Compound & System & Functional & Remark & Result \\
\hline
amorphous InGaZnO₄ (a-InGaZnO₄) & Zn atom (bonded to 4 O; 3.83 Å from the defect) (the lower in coupling of 2 such) at an O vacancy holding two H (charge +2; as one H on metal and a hydroxyl; the missing O was bonded to 3 In and 1 Ga; nearest metals In at 2.1 Å, In at 2.2 Å, Ga at 2.3 Å, In at 2.4 Å and Ga at 3.4 Å) & HSE06 on r2SCAN geometries & such values missed their lab check; a learned potential made the glass & ⁶⁷Zn quadrupolar coupling constant C_Q 22.8 MHz \\
amorphous phase of In-Ga-Zn-O with 1:2:1 cation stoichiometry & Zn atom (bonded to 5 O; 3.97 Å from the defect) at interstitial H (charge -1; as a hydroxyl; nearest metals Ga at 2.5 Å, Ga at 2.6 Å, Ga at 2.6 Å, Ga at 2.6 Å and In at 2.6 Å) & r²SCAN & such values missed their lab check; a learned potential made the glass; metals trap two of the electrons, and in HSE06 such forms are almost never as stable as charge +1 & ⁶⁷Zn quadrupolar coupling constant C_Q 21.5 MHz; EFG asymmetry parameter η 0.15 \\
amorphous phase of In-Ga-Zn-O with 3:1:2 cation stoichiometry & Zn atom (bonded to 4 O; 3.67 Å from the defect) at an O vacancy holding one H (charge +1; as H on metal; the missing O was bonded to 3 In; nearest metals In at 2.1 Å, In at 2.2 Å, In at 2.6 Å, Zn at 3.3 Å and Zn at 3.5 Å) & LAK on r2SCAN geometries & such values missed their lab check; a learned potential made the glass & ⁶⁷Zn quadrupolar coupling constant C_Q -21.3 MHz \\